Simulation summary

tetragonal CoNi3 (#123), (110) surface plane, 5.2 Å thick film by PBEsol+DMFT → max. long-lived d moment (PM state) 1.699 Bohr magnetons, maximum instantaneous local moment of a d shell 1.894 Bohr magnetons
orthorhombic ZrMoSi (#62), (010) surface plane, 3.5 Å thick film by DFT (PBEsol) → work function 3.85 eV
tetragonal TiCo2Sn (#123), (110) surface plane, 6.5 Å thick film by DFT-LDA → work function 4.43 eV
α-SnS (Pnma), Na substituting for Sn, 1 in 16 by r2SCAN meta-GGA → calculated maximum bandgap in the neighbourhood of the Fermi energy 0.971 eV, calculated occupied-unoccupied gap 0.000 eV; vs lab value: undoped SnS (orthorhombic, Pnma): band gap = 1.11 eV (single crystal, 77 K, indirect, optical absorption)
monoclinic LaSc2Rh9 (#12), (100) surface plane, 8.4 Å thick film by vdW-DF3-opt2 → density of states N(E) averaged over approximately E_F ± 0.2 eV 1.034 states/eV per atom
BeZnS2 (Cm) by r2SCAN meta-GGA → K_0 88 GPa
orthorhombic TaSn2 (#70), (100) surface plane, 8.4 Å thick film by r2SCAN meta-GGA → E_surf 1.43 J/m^2
tetragonal BaSr3Zn2 (#99), La_{Sr} (13-fold site), 1 out of 12 by MS-B86bl → density of states N(E) averaged over approximately E_F ± 0.4 eV 0.895 states/eV per atom
trigonal Fe5Co (#164) by DFT (PBEsol) → enthalpy of formation -0.01 eV/atom
WAu (Pm-3m), (110) surface, 18.1 Å film by DFT-LDA (remark: doubtful: it includes the strain energy of another functional's geometry) → E_surf 0.15 J/m^2
tetragonal HfZrMoRh (#99), neutral V_{Hf}, 32-atom supercell by HSE06 hybrid DFT → density of states N(E) averaged over approximately E_F ± 0.4 eV 0.571 states/eV per atom
monoclinic Sr3WO6 (tristrontium tungstate) (#14), Mg_{Sr} (8-fold site), 8.33% Mg substitution by DD-RSH-CAM → calculated maximum bandgap in the neighbourhood of the Fermi energy 6.110 eV, calculated occupied-unoccupied gap 6.110 eV